DFT results

Crystal; Case; Method; Remark; Result
single Al adatom at an A-type step on Al(111) with In in every other edge site; -; transition-state theory on PBEsol with r²SCAN+rVV10's prefactor; "the same calculation in r2SCAN+rVV10 missed its lab check on barriers; the adatom is metastable, as it's lower once it enters or rearranges the surface; the added element's arrangement is assumed; only a scale, as the barrier is under 3 kT"; "terrace site-to-site jump frequency per path at 25 °C 5.7e+11 s⁻¹; terrace site-to-site jump frequency per path at 100 °C 8.2e+11 s⁻¹; terrace site-to-site jump frequency per path at 250 °C 1.2e+12 s⁻¹; terrace site-to-site jump frequency per path at 400 °C 1.6e+12 s⁻¹"
CO over fluorinated c-In2O3(111) (bixbyite, 10.1 F per nm²); coverage 0.56 per nm², intact; HSE06-D3//r²SCAN+rVV10; "not checked against measurements; one of several forms of this termination"; electronic adsorption energy ΔE_ads, exothermic negative -0.54 eV
Y-doped monoclinic Hf0.75Zr0.25O2 (P21/c) with Y on 12.5% of cation sites and charge-compensating vacancies on 3.12% of O sites; stress-free, one quasi-random Hf21Zr7Y4O62 cell; LDA; not checked against measurements; one third of the trace of the optical dielectric tensor 4.90
zinc blende AsGa; tin substitutional on gallium paired with a nitrogen substitutional on arsenic, charge 0, spin 1/2, about C3v symmetry, nucleus: N with 3 Ga at 2.03 Å and 1 Sn at 2.37 Å, part of the defect and with the most spin; HSE06; -; "¹⁴N principal hyperfine coupling constant (smallest in magnitude) 113 MHz; intermediate-magnitude principal value of the ¹⁴N hyperfine tensor 113 MHz; ¹⁴N HFC tensor principal value of greatest magnitude 138 MHz; core spin-polarisation contribution to the ¹⁴N Fermi contact term -6.58 MHz"